orthorhombic LaBO<sub>3</sub>, temperature: 150
functional: Boltzmann equation in the hybrid HSE06
mean lattice thermal conductivity at 150 K by the Boltzmann equation in HSE06: 6.65 W/(m K)
lattice thermal conductivity in its worst direction at 150 K by the Boltzmann equation in HSE06: 6.30 W/(m K)
ratio of the best direction's lattice thermal conductivity to the worst's at 150 K by the Boltzmann equation in HSE06: 1.09
mean width of the phonons, as a share of their frequency, at 150 K by the Boltzmann equation in HSE06: 1.37 %
share of the lattice thermal conductivity that is tunnelling between modes at 150 K by the Boltzmann equation in HSE06: 2.90 %